First-principles data

3C-SiC (space group F-43m), La on Si's site, neutral, 1 unpaired electron
functional: HSE06 (partly with r2SCAN force constants) + T-matrix and Boltzmann transport
remark: the same calculation in r2SCAN missed its lab check; leaves out scattering by the defect's spin or reorientation; may not be converged in the phonon mesh; rough, as it's largely extrapolated to long waves; from a small supercell, whose images affect the defect strongly
lattice thermal conductivity at 300 K (1e21 defects/cm³): 40.5 W/(m K)

cubic C (space group Fd-3m), Te_C, charge state +2, free-carrier scattering neglected
functional: r2SCAN + T-matrix and Boltzmann transport
remark: this method missed its lab check on dopants that give free carriers
lattice thermal conductivity at 300 K (1e17 defects/cm³): 2310 W/(m K)
lattice thermal conductivity at 300 K (1e18 defects/cm³): 2120 W/(m K)
lattice thermal conductivity at 300 K (1e19 defects/cm³): 1410 W/(m K)
lattice thermal conductivity at 300 K (1e20 defects/cm³): 455 W/(m K)

alpha-Al2O3, Hf_Al, charge state +1, free-carrier scattering neglected, defect concentration 1 × 10²⁰ cm⁻³, directionally averaged
functional: PBEsol (partly with r2SCAN force constants) + T-matrix and Boltzmann transport
remark: the same calculation in r2SCAN missed its lab check on dopants that give free carriers; the defect's scattering is probably a little low; may not be converged in the phonon mesh
lattice thermal conductivity at 300 K (with only the defect's force-constant change): 31.4 W/(m K)

ZnInGaO4 (space group R3m), vacancy on O's site, ordered model, (1 Ga + 3 Zn)-coordinated O site, neutral, 1e20 defects/cm³, averaged over directions
functional: PBEsol (partly with r2SCAN force constants) + T-matrix and Boltzmann transport
remark: the same calculation in r2SCAN missed its lab check; the real, disordered material conducts heat much less well; a lower structure may have been missed; this charge state may not be the stable one
lattice thermal conductivity at 300 K (free paths limited by boundaries to 20 nm): 4.51 W/(m K)
lattice thermal conductivity at 300 K (free paths limited by boundaries to 100 nm): 7.13 W/(m K)
lattice thermal conductivity at 300 K (free paths limited by boundaries to 1000 nm): 11.5 W/(m K)

wurtzite AlN (space group P6_3mc), O_N, defect charge -1, O in a relaxed off-site position, scattering by free carriers excluded, 1e20 defects per cm³
functional: HSE06 (partly with r2SCAN force constants) + T-matrix and Boltzmann transport
remark: the same calculation in r2SCAN missed its lab check on dopants that give free carriers; the defect's scattering is probably a little low
lattice thermal conductivity at 300 K (perpendicular to c): 112 W/(m K)
lattice thermal conductivity at 300 K (along c): 121 W/(m K)